Computed values

zinc-blende InP [F-43m], Be on In's site next to P on In's site, charge -1, Cs symmetry, local vibrational mode: the 8th highest of 13 found about its light atoms, mostly of atoms other than the defect's Be and P, in a phonon gap; DFT-r2SCAN (remark: further local modes may be missing; the cell may be too small); higher of the kinetic energy distribution (KED) fractions for the 2 phosphorus atoms 2.24 Å from the defect's beryllium: 0.22; mode KE fraction on P at 2.32 Å from the defect P (maximum over 2 such atoms): 0.18; fractional contribution to the mode kinetic energy from the lesser contributor of 2 phosphorus atoms 2.32 Å from the defect's phosphorus: 0.17; squared amplitude of the mode's normalized mass-weighted eigenvector on one P atom 2.90 Å from the defect's P: 0.09; higher of the kinetic energy distribution (KED) fractions for the 2 phosphorus atoms 2.26 Å from the defect's beryllium: 0.05; squared amplitude of the normalised mass-weighted eigenvector on a P atom 2.26 Å from the defect Be, smaller of 2 such values: 0.04
cubic yttrium(III) oxide, complex of substitutional Zr on the Y site and substitutional Si on the Y site, charge 0, C1 symmetry, local vibrational mode: the 3rd highest of 3; DFT-r2SCAN; fraction of the mode's kinetic energy on one O atom 1.71 Å from the defect Si atom: 0.40; kinetic energy distribution (KED) fraction for the more strongly contributing of 2 O atoms located 1.70 Å from the defect Si: 0.23; KE(defect Si)/KE(mode): 0.21; fraction of the mode's kinetic energy on an O atom 1.70 Å from the defect's Si (smaller fraction of 2 such atoms): 0.06; displacement angle θ relative to ⟨110⟩ (defect Si): 20 °
gallium(III) nitride, complex of substitutional Si on the Ga site and substitutional Al on the Ga site, charge +1, Cs symmetry, local vibrational mode: the 5th highest of 9 found about its light atoms, shared by the defect's Al and Si, in a phonon gap; DFT-r2SCAN (remark: further local modes may be missing); fraction of the mode's kinetic energy on one N atom 1.90 Å from the defect Al atom: 0.03; angle between the c axis and the displacement of the defect Al atom: 42 °
gallium(III) arsenide, complex of a Li interstitial defect and substitutional Zn on the Ga site, charge 0, C2v symmetry, local vibrational mode: the highest of 3; DFT-r2SCAN; KE(defect Li)/KE(mode): 0.88; kinetic energy distribution (KED) fraction for the more strongly contributing of 2 As atoms located 2.47 Å from the defect Li: 0.04; fraction of the mode's kinetic energy on an As atom 2.47 Å from the defect's Li (smaller fraction of 2 such atoms): 0.04; displacement angle θ relative to ⟨110⟩ (defect Li): 0 °
4H-carborundum, substitutional S on the Si site, 4H polytype, charge 0, Cs symmetry, local vibrational mode: the 3rd highest of 4 found about its light atoms, mostly of atoms other than the defect's S, in a phonon gap; DFT-r2SCAN; largest single-atom fractional contribution to the mode kinetic energy among the 3 C neighbors 1.81 Å away from the S of the defect: 0.53; KE(defect S)/KE(mode): 0.08; squared amplitude of the normalized mass-weighted eigenvector on a C atom close to the defect: 0.07; fraction of the mode's kinetic energy on a C atom 1.81 Å from the defect's S atom (2nd largest fraction among 3 such atoms): 0.04; fraction of the mode's kinetic energy on a C atom 1.81 Å from the defect's S atom (3rd largest fraction among 3 such atoms): 0.02
rutile germanium oxide, complex of an O monovacancy and substitutional Si on the Ge site, charge 0, C2v symmetry, local vibrational mode: the highest of 2, mainly a stretch of O-Si; DFT-r2SCAN; fraction of the mode's kinetic energy on one O atom 1.67 Å from the defect Si atom: 0.66; squared amplitude of the normalized mass-weighted eigenvector on an O atom close to the defect: 0.12; KE(defect Si)/KE(mode): 0.11
rutile titania [P42/mnm], complex of a H interstitial defect and a Ti monovacancy, charge -3, Cs symmetry, local vibrational mode: the 2nd highest of 2, a bend or wag of H across its bond to O; DFT-r2SCAN (remark: the perfect host has unstable modes in r2SCAN); KE(defect H)/KE(mode): 0.88; fraction of the mode's kinetic energy on one O atom 0.97 Å from the defect H atom: 0.08; angle between the c axis and the displacement of the defect H atom: 67 °